Computed values

formula; space group; theory; result
Sc₆NbTe₂; P6̄2m, #189; DFT (r2SCAN); "nearest neighbours (Sc–Nb) 2.75 Å; nearest neighbours (Sc–Te) 3.00 Å"
Sr5MgZn4; P4/mmm; DFT (r2SCAN); "nearest neighbours (Sr–Zn) 3.33 Å; nearest neighbours (Sr–Mg) 3.63 Å"
Ca₅Co₃Si₄O₁₆; P1̄, #2; r2SCAN+U; "nearest neighbours (Si–O) 1.62 Å; nearest neighbours (Co–O) 2.10 Å; nearest neighbours (Ca–O) 2.29 Å"
BaAg₃Ga₂; P6/mmm, #191; DFT (r2SCAN); "nearest neighbours (Ag–Ga) 2.75 Å; nearest neighbours (Ba–Ga) 3.45 Å"
MoPd₃Pt₄; I4/mmm, #139; DFT (r2SCAN); "nearest neighbours (Mo–Pt) 2.73 Å; nearest neighbours (Pd–Pt) 2.73 Å; nearest neighbours (Pd–Pd) 2.77 Å"
Y₂PS; R3̄m, #166; DFT (r2SCAN); "nearest neighbours (Y–P) 2.77 Å; nearest neighbours (Y–S) 2.84 Å"
K3Gd(PO4)2; P21/m; DFT (r2SCAN); "nearest neighbours (P–O) 1.52 Å; nearest neighbours (Gd–O) 2.29 Å; nearest neighbours (K–O) 2.61 Å"
MnPt₃; P6₃/mmc, #194; DFT (r2SCAN); "nearest neighbours (Pt–Pt) 2.74 Å; nearest neighbours (Mn–Pt) 2.76 Å"
La₂GeI₂; P3̄m1, #164; r2SCAN+rVV10; "nearest neighbours (La–Ge) 3.08 Å; nearest neighbours (La–I) 3.30 Å"
Ba₂B₂O₅; P2₁/c, #14; DFT (r2SCAN); "nearest neighbours (B–O) 1.35 Å; nearest neighbours (Ba–O) 2.61 Å"
Mg₂Ga₅; I4/mmm, #139; DFT (r2SCAN); "nearest neighbours (Ga–Ga) 2.57 Å; nearest neighbours (Mg–Ga) 2.83 Å"
MgTi₅Co₆; Immm, #71; DFT (r2SCAN); "nearest neighbours (Ti–Co) 2.54 Å; nearest neighbours (Mg–Co) 2.64 Å"
Tl2AgMnCl5; Cmc21; r2SCAN+U+rVV10; "nearest neighbours (Ag–Cl) 2.49 Å; nearest neighbours (Mn–Cl) 2.55 Å; nearest neighbours (Tl–Cl) 3.06 Å"
C₅H₁₀ClN₃; P2₁/c, #14; r2SCAN+rVV10; "nearest neighbours (H–N) 1.03 Å; nearest neighbours (C–H) 1.08 Å; nearest neighbours (C–N) 1.33 Å; nearest neighbours (C–C) 1.37 Å; nearest neighbours (H–Cl) 2.13 Å"
Ca₂In₄Sn₃; C2/m, #12; DFT (r2SCAN); "nearest neighbours (In–In) 3.12 Å; nearest neighbours (In–Sn) 3.16 Å; nearest neighbours (Ca–Sn) 3.24 Å"
Rb₃CaPb₂F₉; P3̄m1, #164; DFT (r2SCAN); "nearest neighbours (Ca–F) 2.22 Å; nearest neighbours (Pb–F) 2.40 Å; nearest neighbours (Rb–F) 3.29 Å"
C₁₃H₁₃NOS; P2₁, #4; r2SCAN+rVV10; "nearest neighbours (C–H) 1.08 Å; nearest neighbours (C–O) 1.22 Å; nearest neighbours (C–C) 1.34 Å; nearest neighbours (C–N) 1.38 Å; nearest neighbours (C–S) 1.77 Å"
KHg(SO4)2; P-3; DFT (r2SCAN); "nearest neighbours (S–O) 1.46 Å; nearest neighbours (Hg–O) 2.30 Å; nearest neighbours (K–O) 2.93 Å"
RbPdH₂; Cmcm, #63; DFT (r2SCAN); "nearest neighbours (Pd–H) 1.74 Å; nearest neighbours (Rb–H) 2.99 Å"
NaWO₂(PO₄); P2₁/c, #14; DFT (r2SCAN); "nearest neighbours (P–O) 1.52 Å; nearest neighbours (W–O) 1.72 Å; nearest neighbours (Na–O) 2.32 Å"
Ag₂AuSnS₄; I4̄2m, #121; DFT (r2SCAN); "nearest neighbours (Sn–S) 2.43 Å; nearest neighbours (Au–S) 2.48 Å; nearest neighbours (Ag–S) 2.52 Å"
Ra₂AmNbO₆; Fm3̄m, #225; DFT (r2SCAN); "nearest neighbours (Nb–O) 2.01 Å; nearest neighbours (Am–O) 2.33 Å; nearest neighbours (Ra–O) 3.07 Å"
Rb2TlAsF6; R3; DFT (r2SCAN); "nearest neighbours (As–F) 1.82 Å; nearest neighbours (Tl–F) 2.47 Å; nearest neighbours (Rb–F) 2.75 Å"
TiTaNbRh; F4̄3m, #216; DFT (r2SCAN); "nearest neighbours (Ta–Nb) 2.76 Å; nearest neighbours (Ti–Nb) 2.76 Å; nearest neighbours (Ti–Rh) 2.76 Å"
La₃Ru₄P₄; Immm, #71; DFT (r2SCAN); "nearest neighbours (Ru–P) 2.36 Å; nearest neighbours (La–P) 3.05 Å"
BaPtIn₃; P4/nmm, #129; DFT (r2SCAN); "nearest neighbours (Pt–In) 2.66 Å; nearest neighbours (In–In) 3.02 Å; nearest neighbours (Ba–In) 3.63 Å"
Y3MgIr3Zn2; Amm2; DFT (r2SCAN); "nearest neighbours (Ir–Zn) 2.62 Å; nearest neighbours (Mg–Ir) 2.66 Å; nearest neighbours (Y–Ir) 2.79 Å"
Ce₂NpN₄; Pbam, #55; DFT (r2SCAN); "nearest neighbours (Np–N) 2.08 Å; nearest neighbours (Ce–N) 2.33 Å"
Y₄Cu₂Ga₅; P2/m, #10; DFT (r2SCAN); "nearest neighbours (Cu–Cu) 2.49 Å; nearest neighbours (Cu–Ga) 2.63 Å; nearest neighbours (Ga–Ga) 2.72 Å; nearest neighbours (Y–Cu) 2.91 Å"
Y2ZrInO; P4/mmm; DFT (r2SCAN); "nearest neighbours (Zr–O) 2.20 Å; nearest neighbours (Y–O) 2.42 Å; nearest neighbours (Y–In) 3.27 Å"
Cs₂OsBrCl₅; I4mm, #107; r2SCAN+rVV10; "nearest neighbours (Os–Cl) 2.34 Å; nearest neighbours (Os–Br) 2.50 Å; nearest neighbours (Cs–Cl) 3.61 Å"
C₇H₁₄Cl₂O₃; Pmn2₁, #31; r2SCAN+rVV10; "nearest neighbours (C–H) 1.08 Å; nearest neighbours (C–O) 1.42 Å; nearest neighbours (C–Cl) 1.78 Å"